With PBEsol, we obtain for wurtzite BeS (P63mc) ((11-20)-plane biaxial strain: -1.5%) a softest optical mode frequency at q = 0 (negative if unstable) of 153.3 cm⁻¹.
With r²SCAN, we obtain for A15 Fe (Pm-3n) ((001)-plane biaxial strain: +2.4%) a softest optical mode frequency at q = 0 (negative if unstable) of 82.21 cm⁻¹.
With PBEsol, we obtain for SrGaScS4 (P4/nbm) a softest optical mode frequency at q = 0 (negative if unstable) of 50.81 cm⁻¹, an average electronic part of the relative permittivity of 5.729, a polarization-averaged long-wavelength refractive index of 2.393 and a birefringence Δn (ne − no) of 0.199.
With r²SCAN, we obtain for SiRu2O6 (P-31m) a softest optical mode frequency at q = 0 (negative if unstable) of 125.9 cm⁻¹.